First-principles data

Crystal	Space group	Case	Method	Remark	Result
CaRhSb2	R3m	-	DFT-LDA	-	density of states within about 0.4 eV of the Fermi energy 0.421 states/eV per atom
InAu2Sb	P-6m2	-	r2SCAN-L	-	density of states within about 0.4 eV of the Fermi energy 0.366 states/eV per atom
Ti3IrO	I4/mcm	Sb substituting for Ir, 1 in 8	HSE06 hybrid DFT	-	density of states within about 0.4 eV of the Fermi energy 0.457 states/eV per atom
Ta3B4	Immm	substitutional In impurity at the Ta site (In_Ta) (7-fold site), substitution level 1/15	r2SCAN+SOC	-	density of states within about 0.4 eV of the Fermi energy 0.238 states/eV per atom
PtAg3	P-6m2	substitutional Mg impurity at the Ag site (Mg_Ag) (next to 12 Ag), dopant: Mg, 3.7%	DFT (PBEsol)	doubtful	density of states within about 0.4 eV of the Fermi energy 0.314 states/eV per atom
MoRu4Al3	I4/mmm	-	SG4	-	density of states within about 0.4 eV of the Fermi energy 0.490 states/eV per atom
ordered Sn0.375Ge0.375Si0.25	Pm	substitutional Al impurity at the Sn site (Al_Sn) (next to 3 Ge and 1 Sn), substitution level 1/12	HSE06 hybrid DFT	-	density of states within about 0.4 eV of the Fermi energy 0.128 states/eV per atom
TaPdZn2	P4/mmm	-	HISS	-	density of states within about 0.4 eV of the Fermi energy 0.302 states/eV per atom
Au2Ag5Al	Pbam	neutral Au monovacancy (V_Au), 32-atom supercell	r2SCAN-L	-	density of states within about 0.4 eV of the Fermi energy 0.286 states/eV per atom
Ti10Ga3As3	P-62m	neutral Ti self-interstitial (Ti_i), 48-atom supercell	r2SCAN meta-GGA	-	density of states within about 0.4 eV of the Fermi energy 0.705 states/eV per atom
Fe3O4	Amm2	substitutional Pb impurity at the Fe site (Pb_Fe) (site 2 of 2), substitution level 1/18	DFT (PBEsol)	doubtful: it relaxed to a cell whose proportions differ from the given one's by over 8%	density of states within about 0.4 eV of the Fermi energy 0.568 states/eV per atom; near-E_F spin polarization -6.27 %; total spin moment per cell 3.875 Bohr magnetons; maximum atom-resolved spin moment 3.518 Bohr magnetons
YScCu2Ga2	P-3m1	substitutional Al impurity at the Ga site (Al_Ga), substitution level 1/12	HSE06 hybrid DFT	-	density of states within about 0.4 eV of the Fermi energy 0.368 states/eV per atom
Y2IrPd3Ga4	P-4m2	neutral Ga monovacancy (V_Ga) (site 3 of 3), 30-atom supercell	HSE06 hybrid DFT	-	density of states within about 0.4 eV of the Fermi energy 0.428 states/eV per atom
Ti2TaZn6	P6/mmm	neutral Ti monovacancy (V_Ti), 27-atom supercell	r2SCAN meta-GGA	-	density of states within about 0.4 eV of the Fermi energy 0.603 states/eV per atom
LuAuAl	P31m	-	vdW-DF2	-	density of states within about 0.4 eV of the Fermi energy 0.504 states/eV per atom
hcp Al	-	-	AM05	-	density of states within about 0.4 eV of the Fermi energy 0.435 states/eV per atom